{"formula": "rhombohedral ordered NiGe0.25Si0.75", "sg": "R3", "case": "+0.5% biaxial strain in the (0001) plane", "xc": "GGA-PBEsol", "density of states within about 0.2 eV of the Fermi level [states/eV per atom]": 0.358}